First-principles data

Formula  Symmetry  System  Functional  Result
InGa<sub>2</sub>Al<sub>3</sub>Te<sub>6</sub>  -  2D sheet  DFT (PBE)  avg. NN distance r<sub>NN</sub> 2.631 angstrom; vertical distance between the top and bottom atoms 5.148 angstrom; lattice parameter along the a axis 7.210 angstrom; average nearest-neighbor distance around Ga (CN = 4) 2.649 angstrom; average nearest-neighbor distance around In (CN = 4) 2.812 angstrom
PdPtGeSi  Pmn2<sub>1</sub>, no. 31  (100) face, 7.1 Å thick layer  rev-vdW-DF2  work function Φ 4.9 eV
W<sub>2</sub>MoSiGe<sub>5</sub>  C2, no. 5  -  r2SCAN+D3(BJ)-ATM  enthalpy of mixing ΔH<sub>mix</sub> from the C222 end members W<sub>2</sub>MoSi<sub>6</sub> and W<sub>2</sub>MoGe<sub>6</sub> 18.60 meV atom⁻¹
ordered Cs<sub>0.5</sub>K<sub>0.5</sub>Br  R-3m, no. 166  neutral O<sub>i</sub>, 28-atom supercell  LAK  calculated largest energy gap near the Fermi level 3.308 eV; calculated energy gap between occupied and unoccupied states 3.308 eV